Calculated properties

* TiCO$_4$ (P6$_3$mc, #186): DFT (PBEsol) lowest optical phonon at the zone centre (negative if imaginary) -73.52 cm⁻¹, mean electronic relative permittivity 3.228, long-wavelength refractive index (mean over directions) 1.796, birefringence (extraordinary less ordinary index) 0.008